Computed values

Crystal; Symmetry; Case; Method; Remark; Energy relative to the P3m1 order with 20% unlike pairs [meV/atom]
W2MoSiC4; P3m1; P3m1 order with 10% unlike pairs; LAK; doubtful: it includes the strain energy of another functional's geometry; -34.26
CdMg2ZnS4; P3m1; P3m1 ordered phase, 10% dissimilar pairs; PBEsol; -; 0.693